Computed values

Compound  Symmetry  System  Functional  Remark  Result
Mg<sub>2</sub>InCr<sub>3</sub>S<sub>8</sub>  R-3m  Ag on the Mg site (Ag<sub>Mg</sub>), substituted fraction x = 1/4  M05-2X  not the ground state  theoretical maximum gap around the Fermi energy 1.781 eV; theoretical gap between the highest occupied and lowest unoccupied levels 0.000 eV; net spin magnetisation per cell 17 μ_B; maximum local spin moment 3.203 μ_B
CsTlF2  C2/m  -  r2SCAN+D4  -  theoretical E<sub>g</sub> 4.13 eV
ZrNb<sub>2</sub>WN<sub>4</sub>(11-20)  P3m1  d<sub>slab</sub> = 4.5 Å  r²SCAN  -  mean nearest-neighbor separation 2.020 angstrom; geometric slab thickness excluding atomic radii 3.029 angstrom; shortest interatomic contact 1.971 angstrom
Zn<sub>6</sub>Se<sub>5</sub>Te  P31m  -  OFR2  -  m<sub>e</sub>* 0.11 m_e
Y2Co3ZnGe4  P-4m2  neutral Co vacancy (5-fold site), 30-atom cell  r²SCAN  -  average nearest-neighbor outward relaxation at the defect site -0.037 angstrom; largest displacement of a host atom 0.092 angstrom
Mn<sub>2</sub>SnF<sub>6</sub>(11-20)  P-31m  d<sub>slab</sub> = 8.3 Å  r²SCAN  -  surface energy σ 0.32 J/m²
LaGa<sub>3</sub>Al  I4mm  -  GGA-PBEsol  -  near-Fermi-level density of states (DOS, window half-width ≈ 0.2 eV) 0.377 states/eV per atom
Pt<sub>8</sub>In(001)  I4/mmm  d<sub>slab</sub> = 3.9 Å  r²SCAN  -  surface energy σ 1.91 J/m²